Calculated properties

Ag5Pb2O6 [P-31m], In substituting for Ag (3-fold site), 1 in 10 by DFT-PBE (remark: doubtful: the average over energy may be far from the value at the Fermi level itself, and can even change the other way) -> mean density of states in a window of roughly ±0.4 eV centred on EF 0.156 states/eV per atom